Simulation summary

CoNi4Si10 (C2/m), -1% uniaxial strain along [001]
functional: DFT (PBEsol)
calculated band gap Eg: 0.00 eV